First-principles data

When the Sb_Si defect (4-fold site) in IrNiSi4 (R-3m) (1 in 16) is calculated with OFR2 (remark: doubtful: it includes the strain energy of another functional's geometry), the substitution energy is 1.65 eV. We ran PBEsol+D3(BJ) on the Sb_Te defect in Be3ZnTe4 (P-43m) (1 in 32) (remark: doubtful: it includes the strain energy of another functional's geometry) and found that its substitution energy is 1.69 eV.